Calculated properties

compound	space group	method	remark	formation enthalpy [eV per atom]	observed
Al1 Ir1 La1	#62	optB88-vdW	doubtful: it includes the strain energy of another functional's geometry	-0.82	-
ScPdCu3Ni	R3m	DFT (r2SCAN)	-	-0.37	-
Co3 Mo4 Ni1 Rh8	#8	DFT (PBEsol)	-	-0.18	-
Mo6 Ta2 W1	#12	r2SCAN+SOC	doubtful: it includes the strain energy of another functional's geometry	-0.10	-
In1 La2 Pt2	#127	PET-OMAD-S (machine-learned potential)	-	-1.05	-
Hf1 Mo1 N2	#187	DFT (PBEsol)	-	-1.11	-
Cs1 I1 O3	#31	DFT (PBEsol)	doubtful: two programs disagree under PBEsol	-1.13	Cs1 I1 O3 (phase not stated): formation enthalpy -525.9 kJ/mol (298 K)
As1 B4 P1 Sb2	#160	PET-MAD-S 1.6 (machine-learned potential)	-	0.11	-
Rh2 Zr1	#62	hybrid DFT (HSE06)	doubtful: it includes the strain energy of another functional's geometry	-0.95	-
Hf8C4N	R-3m	hybrid DFT (HSE06)	-	-1.01	-
Al2 Bi4 Ga4 P1 Sb1	#1	PET-OMat-S (machine-learned potential)	-	-0.01	-
Bi5 Sn2 Sr4	#10	hybrid DFT (HSE06)	doubtful: it includes the strain energy of another functional's geometry	-0.63	-
C1 Ge1 Nb1 Zr1	#164	PET-OMat-S (machine-learned potential)	-	-0.72	-
Cu1 Fe1 Ge3 Mn1	#74	DFT (PBEsol)	-	-0.08	-
Cu5 Ni1	#164	WC	doubtful: it includes the strain energy of another functional's geometry	0.01	-
Pd2Sn	P-62m	r2SCAN+SOC	doubtful: it includes the strain energy of another functional's geometry	-0.52	-
Ga1 Y4 Zn3	#166	DFT (r2SCAN)	-	-0.48	-
Ag2 Ge1 Hg1 S4	#82	PET-OMAD-S (machine-learned potential)	-	-0.24	-
beta-NaN$_{3}$	-	DFT (LDA)	doubtful: it includes the strain energy of another functional's geometry	-0.31	formation enthalpy 21.7 kJ/mol (298.15 K)
14H-PbI$_{2}$	#156	r2SCAN+rVV10+SOC	-	-0.92	PbI2 (CdI2 type, P-3m1): formation enthalpy -41.85 kcal/mol, or -0.6049 eV/atom (298 K)
Al1 Cu4 Sc5	#123	BEEF-vdW	doubtful: it includes the strain energy of another functional's geometry	-0.31	-
Ag3 Au1 In8	#72	DFT (PBEsol)	-	-0.09	-
Mg2HfTi3O10	Cm	DFT (PBEsol)	-	-3.18	-
Hf1 O8 Sr6	#225	DFT (PBEsol)	-	-3.04	-